DFT results

1. Zn2PdHf [F-43m]: optB86b-vdW volume 15.8 Å³ per atom